Computed values

Crystal & Symmetry & Case & Theory & Remark & Result & observed \\
\hline
Cd1 Mg1 S1 Se1 & Pmm2 & under biaxial strain of +1.6% in the (010) plane, other dimensions fixed & r2SCAN & - & calculated minimum direct band gap 2.106 eV & - \\
AgNiSb2 & P-3m1 & - & PBEsol & - & incompressibility 96 GPa & - \\
YHfCu4 & P4/mmm & - & mBEEF & - & density of states N(E) averaged over approximately E_F ± 0.2 eV 0.414 states/eV per atom & - \\
RhB2 & Pmmn & - & PBEsol & - & volume 9.0 A^3/atom & - \\
Ca1 O3 Ti1 & R-3 & - & PBEsol+DMFT & - & largest persistent d-electron local moment in the paramagnet 0.029 μB; largest instantaneous d-shell magnetic moment 1.164 μB & - \\
Ag1 Cu2 Fr1 Se2 & C2/m & -2% equibiaxial strain in (010) & HSE06 & - & calculated minimum direct band gap 2.717 eV & - \\
Mo1 S6 W2 & Cm & +1.2% equibiaxial strain in (001) & rVV10 & without LO-TO splitting & maximum zone-center phonon frequency (no LO-TO splitting) 424 1/cm & - \\
Cs2 H6 K1 Rh1 & Fm-3m & - & r2SCAN & - & calculated density 3.968 g/cm3; nearest-neighbor distance averaged over all atoms 2.084 angstrom; a 8.849 angstrom; average nearest-neighbor distance at the 6-coordinate Rh site 1.679 angstrom & - \\
ordered In0.8Ga0.2P & Imm2 & - & optB88-vdW & - & conduction-band effective mass 0.06 m₀ & - \\
FeHfF6 & R-3m & - & r2SCAN+rVV10 & doubtful: the run may have ended in a false, metastable or unconverged electronic or spin state & density of states N(E) averaged over approximately E_F ± 0.2 eV 0.657 states/eV per atom; spin polarization near the Fermi level -100 % & - \\
Ge3S2Se & Cmcm & - & r2SCAN+rVV10 & doubtful: the gap is so narrow that the bands may be inverted & directionally averaged hole effective mass (harmonic mean) 0.082 m₀ & - \\
CuAu-ordered CuAlSe2 & P-4m2 & - & sX-LDA & - & calculated minimum direct band gap 1.884 eV & CuAlSe2 (chalcopyrite, I-42d): band gap 2.71 eV \\
Mg1 O3 V1 & Cmcm & - & PET-OMat-S+D3(BJ) (machine-learned potential) & - & lowest Γ-point phonon frequency excluding acoustic modes (imaginary reported as negative) 80.54 1/cm & - \\
B1 Na1 S4 Si1 & I-4 & - & PBEsol & - & lowest Γ-point phonon frequency excluding acoustic modes (imaginary reported as negative) 96.17 1/cm; orientationally averaged electronic relative permittivity ε_r,∞ 5.102; zero-frequency electronic refractive index (directional average) 2.259; refractive index difference n_e − n_o -0.024 & - \\
Cr1 Nb5 & Cmmm & under biaxial strain of -3.6% in the (010) plane, other dimensions fixed & PBEsol & - & lowest Γ-point phonon frequency excluding acoustic modes (imaginary reported as negative) 130.3 1/cm & - \\
Hf2 Rh1 Zn1 & P4/mmm & - & HSE06 & - & calculated bandgap energy 0.00 eV & - \\